{"compound": "PbHSeBr", "space_group": "P63mc", "method": "r²SCAN", "bulk modulus [GPa]": 15}
{"compound": "tetragonal lanthanum nickel copper silicide (La₂Ni₄CuSi₃)", "space_group": "P4̄m2", "method": "SevenNet-0 (machine-learned potential)", "bulk modulus [GPa]": 115}